Computed values

According to r²SCAN+rVV10 with HSE06 band edges, orthorhombic Nb2B3(010)/cubic ZnS(110) (remark: this method failed a lab check: a barrier's change between two metals on one substrate) has an electron barrier height of 1.35 eV and a hole barrier height of 2.05 eV.
At the r²SCAN+rVV10 with HSE06 band edges level, an orthorhombic MoO3(100)/tetragonal CuBSe2(101) heterostructure shows a valence-band offset (MoO3 minus CuBSe2) of -2.19 eV and a conduction-band offset (MoO3 minus CuBSe2) of -1.33 eV.
According to r²SCAN+rVV10, cubic MgAl2O4(110) on cubic GeTe(110), fit 2 has a work of separation W_sep of 0.907 J/m2, a d_min (film–substrate) of 1.87 Å and an interface dipole of 0.177 eV.
According to r²SCAN+rVV10 with HSE06 band edges, a cubic ZnSe(110)/tetragonal Cu2ZnGeSe4(101) heterostructure, fit 3 has a valence-band offset (ZnSe minus Cu2ZnGeSe4) of -0.927 eV and a conduction-band offset (ZnSe minus Cu2ZnGeSe4) of 0.619 eV.